Calculated properties

Within r2SCAN with HSE06 band edges, Zr substituting for La in SrLa₂O₄ (space group #227) (remark: further charges may be stable) is found to have an unpaired-spin count for q = +1 of 0.00 and an unpaired-spin count for q = 0 of 1.
An Al-on-P antisite defect in Sr₃Al₂P₄ (space group #15) (Wyckoff position 8f (0.12, 0.32, 0.02)) was studied in r2SCAN with HSE06 band edges, where its unpaired-spin count for q = +4 equals 0.00, its unpaired-spin count for q = +2 equals 0.00, its unpaired-spin count for q = +1 equals 1, its unpaired-spin count for q = 0 equals 2, its unpaired-spin count for q = -1 equals 1 and its unpaired-spin count for q = -2 equals 0.00.
Within r2SCAN with HSE06 band edges, Ce substituting for Y in YPS₄ (yttrium thiophosphate) (space group #142) (8b position, fractional coordinates 0, 0.25, 0.12) is found to have an unpaired-spin count for q = +1 of 0.00 and an unpaired-spin count for q = 0 of 1.
Within r2SCAN with HSE06 band edges, V on Ga's site in CdGaAsS (space group R3m) (remark: further charges may be stable) is found to have an unpaired-spin count for q = +1 of 1 and an unpaired-spin count for q = 0 of 2.
A Bi-site vacancy in Ba₂MgBiSb (space group #36) was studied in r2SCAN+rVV10 with HSE06 band edges, where its unpaired-spin count for q = +2 equals 1, its unpaired-spin count for q = +1 equals 0.00 and its unpaired-spin count for q = 0 equals 1.
Within r2SCAN with HSE06 band edges, a B-site vacancy in Pb₂B₂O₅ (space group #1) (1a (0.49, 0.86, 0.39)) (remark: further charges may be stable) is found to have an unpaired-spin count for q = +2 of 1, an unpaired-spin count for q = +1 of 0.00, an unpaired-spin count for q = -1 of 0.00 and an unpaired-spin count for q = -3 of 0.00.
Within r2SCAN with HSE06 band edges, Zr substituting for Sc in CaSc₂S₄ (space group #62) (4c site (0.09, 0.25, 0.9)) is found to have an unpaired-spin count for q = +1 of 0.00 and an unpaired-spin count for q = 0 of 1.
Mn substituting for Ga in GaAl₄Sb₅ (space group #44) was studied in r2SCAN+rVV10 with HSE06 band edges, where its unpaired-spin count for q = 0 equals 4 and its unpaired-spin count for q = -1 equals 5.